With r2SCAN+rVV10, we obtain for KPb2LaBr8 in P2/m a formation energy per atom of -1.56 eV/atom.

Calculations on AgV2Cl8 in C2/m with r2SCAN+U+rVV10 yield a formation energy per atom of -1.12 eV/atom.

With r2SCAN meta-GGA, we obtain for MnNi7As2Te2 in I4/mmm a formation energy per atom of -0.18 eV/atom.

Calculations on C10H10HgI2N4 in P-1 with r2SCAN+rVV10 yield a formation energy per atom of -0.01 eV/atom.

With r2SCAN meta-GGA, we obtain for Cs3PmSb2O6 in P-3m1 a formation energy per atom of -2.11 eV/atom.

With r2SCAN meta-GGA, we obtain for ScNiB4 in Pbam a formation energy per atom of -0.60 eV/atom.

With r2SCAN meta-GGA, we obtain for CrRh4Zn3 in P4/mmm a formation energy per atom of -0.40 eV/atom.

With r2SCAN+rVV10, we obtain for CdSnSb2 in I-42d a formation energy per atom of -0.05 eV/atom.

With r2SCAN+U, we obtain for MgFe2Cr3O8 in Cm a formation energy per atom of -2.25 eV/atom.

With r2SCAN meta-GGA, we obtain for SrAuAl2 in Cmcm a formation energy per atom of -0.58 eV/atom.

Calculations on MnRuSi2 in Pmma with r2SCAN meta-GGA yield a formation energy per atom of -0.39 eV/atom.

With r2SCAN+rVV10, we obtain for SrCdGeSe4 in Ama2 a formation energy per atom of -1.05 eV/atom.